First-principles data

SNF3 (space group Pnma), at 6 gigapascals; HSE06+D3; calculated electronic band gap 6.46 eV